crystal & space group & functional & calculated bandgap with any SOC correction, minus the depth of the hole polaron level [eV] \\
\hline
Ca$_{16}$Hf$_{15}$O$_{48}$Te & P1 & derived from HSE06, and from the study of self-trapping (r2SCAN, with the carrier's self-interaction removed), with any spin-orbit correction & 2.79 \\